The band of the bend of CH bonded to two C and Hf (mixed with the Si-O stretch of OH bonded to Si; the 4th highest in wavenumber of 5 such; 5 modes per cell) at the reacting site after the step O-Hf(C5H5)2Cl* + H2O → O-Hf(C5H5)2(OH)* + HCl (earlier: HfCp2Cl2 binds at O-H and loses Cl as HCl) on hydroxylated α-cristobalite SiO2(101) (single silanols, 4.9 OH/nm²) (A_cell = 1.6 nm²) was studied in r2SCAN+rVV10 (remark: the product may have lower forms), where its band composition (share of the assigned motion) equals 71 %.
The band of the symmetric stretch of H bonded to B and Mo (mixed with the antisymmetric Mo-B stretch of B bonded to four Mo; antisymmetric stretch of H bonded to B and Mo; the 3rd highest in wavenumber of 3 such; one mode per cell) at the reacting site after the step BH3 → BH2* + H* on adsorbate-free Mo(110) (A_cell = 1.1 nm²) was studied in r2SCAN+rVV10 (remark: the product may have lower forms), where its band composition (share of the assigned motion) equals 35 %.